Computed values

Q: What does rev-vdW-DF2 give for AlBrI<sub>2</sub>_ads → AlI<sub>2</sub>_ads + Br_ads on aluminum-terminated Al<sub>3</sub>Ti(110)?
A: The Al-Br separation at the saddle point for the dissociating bond is 3.08 Å, the absolute value of the transition-state imaginary frequency, frozen slab is 45 cm⁻¹, the Q<sub>ads</sub>^TS (Bader, net) is -1.35 e and the zero-point energy contribution to the forward activation barrier is -0.01 eV.

Q: What does rev-vdW-DF2 give for Br transfer from Al(N(CH<sub>3</sub>)<sub>2</sub>)2Br* to the Al/Sc-terminated Al<sub>3</sub>Sc(111) surface to give Al(N(CH<sub>3</sub>)<sub>2</sub>)2* and Br*?
A: The Al-Br separation at the saddle point for the dissociating bond is 2.93 Å, the absolute value of the transition-state imaginary frequency, frozen slab is 40 cm⁻¹, the Q<sub>ads</sub>^TS (Bader, net) is -0.67 e and the zero-point energy contribution to the forward activation barrier is -0.05 eV.